Calculated properties

formula, space group, functional, remark, K_0 [GPa]
MgZrIrGa, F-43m, PET-OMAD-S (machine-learned potential), -, 138
SnGe2C, R3m, hybrid DFT (HSE06), -, 95
AlB4N5, R3m, PET-OMAD-S (machine-learned potential), -, 307
CoIn2, I4/mcm, DFT (PBEsol), -, 53
AgCuZnAl, F-43m, DFT (PBEsol), -, 124
Na8Se3S, Pm-3m, PET-OMAD-S (machine-learned potential), -, 26
AgCuF6, P312, DFT (PBEsol), -, 69
Zr2PtPdSi2, P-6m2, DFT (r2SCAN), doubtful: it relaxed to a cell whose proportions differ from the given one's by over 8%, 156